The (11-20) surface plane of TiTaNbC3 (P3m1) (9.3-Å-thick slab) was studied in LDA, where its average DOS within approximately ±0.2 eV of the Fermi level equals 0.369 states/eV per atom.

ordered Ga0.5Al0.5Sb (Pmc21) was studied in PBEsol, where its unit-cell parameter a equals 4.328 Å, its lattice parameter b equals 7.494 Å and its c-axis lattice parameter equals 7.129 Å.

CdI2-type magnesium bromide (P-3m1) was studied in PET-OMat-S+D3(BJ) (machine-learned potential), where its mean atomic volume equals 26.3 Å³ per atom.

A (001) film of In (about 13 Å thick, with W for the outermost In) was studied in PBE, where its workfunction equals 4.41 eV.